Simulation summary

DD-RSH-CAM run on rhombohedral LaAlO3 in R-3c, Rh on La's site finished: shortest Rh–O bond length, q = -3 = 2.42 angstrom, off-center displacement of Rh (charge state -3) = 0.47 angstrom
hybrid DFT (HSE06) run on ordered Hf0.5Zr0.5O2 in P-1, Rh(Hf) center, alloy with an ordered atomic arrangement (remark: this charge state isn't settled) finished: shortest Rh–O bond length, q = -1 = 1.96 angstrom, off-center displacement of Rh (charge state -1) = 0.31 angstrom, shortest Rh–O bond length, q = -2 = 2.00 angstrom, off-center displacement of Rh (charge state -2) = 0.32 angstrom, shortest Rh–O bond length, q = -3 = 1.99 angstrom, off-center displacement of Rh (charge state -3) = 0.89 angstrom